DFT results

Compound; Method; Remark; Result
single Cu adatom on Cu(111) with 25% of the surface-layer atoms replaced by W; r2SCAN+rVV10; "not checked against measurements; the added element's arrangement is assumed"; "hopping diffusion barrier in the easiest direction 0.148 eV; barrier for exchange with a surface atom 0.514 eV"
a single Ru adatom on Ru(10-10); r2SCAN+rVV10; "this method missed its lab check on barriers; functionals disagree on its spin; the slab's magnetism may be an artefact"; "hopping diffusion barrier in the easiest direction 0.441 eV; hopping diffusion barrier in the second easiest direction 1.334 eV; barrier for exchange with a surface atom 1.822 eV"